Simulation summary

Task: estimate the PBEsol on rescaled r²SCAN geometries result for the V_Ta–S complex in TaSi<sub>2</sub> [P6<sub>2</sub>22, #180] (sulfur with 5 Si and 1 Ta in its coordination shell) (remark: not checked against measurements).
Answer: binding energy of interstitial S to the vacancy (positive if they attract, without zero-point energy) 3.95 eV and binding energy of interstitial S to the vacancy (positive if they attract, with zero-point energy from r2SCAN) 3.96 eV